With DFT (r2SCAN), we obtain for ScHf2Zn3 (space group P4/mmm) a plasma frequency of 3.18 eV, a rms Fermi velocity of 3.32 ×10⁵ m/s, a resistivity times mean free path of 18.2 ×10⁻¹⁶ Ω m², a lowest plasma frequency of 2.75 eV, a highest plasma frequency of 3.37 eV and a resistivity times mean free path along best axis of 16.7 ×10⁻¹⁶ Ω m².
With r2SCAN+rVV10, we obtain for AlSiPo (space group R-3m) an electron effective mass of 0.52 m_e.
With r2SCAN+rVV10, we obtain for ScPuI6 (space group C2/m) a magnetic moment of 0.00 μB/atom.
With r2SCAN+rVV10, we obtain for Sr₂CaS₃ (space group Immm) a volume of 25.8 Å³/atom.